PbY7Bi8Te24 (R3m) | r2SCAN+rVV10 | density 6.59 g/cm³ | energy relative to competing phases 52 meV atom⁻¹ | atomisation energy per atom 3.69 eV per atom | N(E_F) 0.16 per eV per atom
GeAs4Se8 (F-43m) | r2SCAN+rVV10 | density 5.05 g/cm³ | energy relative to competing phases 47 meV atom⁻¹ | atomisation energy per atom 3.04 eV per atom
BaAg3ZnTa3O12 (R-3), (21-31) surface | r2SCAN | surface energy γ 0.91 J/m^2
CaMg7Si8As16 (P1) | r2SCAN | energy relative to competing phases 29 meV atom⁻¹
Zn2SiS4 (I-42m) | HSE06 | atomic volume 21.1 Å^3/atom
SrLaMgFeO5 (P4mm) | HSE06 | atomic volume 13.2 Å^3/atom
α-Y2TiO5, Ca(Y) | derived from HSE06, and from the study of a defect (r2SCAN, against HSE06's band edges, with one trapped carrier's self-interaction removed) | energy distance of the dopant acceptor level from the valence or conduction band edge, whichever is closer 1.09 eV
Sn3WO6 (C2/c) | PBEsol | atomic volume 16.4 Å^3/atom
Zr2Ge (I4/mcm), (112) surface | r2SCAN | surface energy γ 1.96 J/m^2
Ta3C (P63/mmc), (20-23) surface | r2SCAN | surface energy γ 2.71 J/m^2
Ti3Nb2WO14 (C2/m) | r2SCAN+rVV10 | density 4.95 g/cm³ | energy relative to competing phases 39 meV atom⁻¹ | atomisation energy per atom 6.80 eV per atom
YCuO2 (P21/m) | r2SCAN+U | atomic volume 15.7 Å^3/atom
Sr8Sn7AsO24 (P1), (221) surface | r2SCAN | surface energy γ 1.32 J/m^2
YCu2InO4 (P-3m1) | r2SCAN | formation energy from the elements -1.94 eV per atom
RbCaDySe3 (P21/m) | r2SCAN (remark: 4f moments left out) | magnetization M 0.00 μ_B/atom
Mg3MoO6 (R-3) | r2SCAN | density 4.07 g/cm³ | energy relative to competing phases 61 meV atom⁻¹ | atomisation energy per atom 5.40 eV per atom
YFe2Si2 (I4/mmm) | r2SCAN | bulk modulus K 129 GPa
BaV8O21 (P-1) | r2SCAN | bulk modulus K 68 GPa
Ni26Rh2Pd6Pt43Zn (P3), (0001) surface | r2SCAN | surface energy γ 1.13 J/m^2
TaW2Pd (P42/mmc), (111) surface | r2SCAN | E_vac − E_F 4.22 eV
MgPd4Cd3 (I4/mmm) | r2SCAN | atomic volume 16.6 Å^3/atom
Fe3Ge (Fm-3m), (331) surface | r2SCAN (remark: perhaps lowered by a distortion) | surface energy γ 1.67 J/m^2
NaLiTiCl6 (R-3) | r2SCAN+rVV10 | formation energy from the elements -1.99 eV per atom
BaHf(BO3)2 (R-3) | HSE06 | calculated band gap E_g 6.61 eV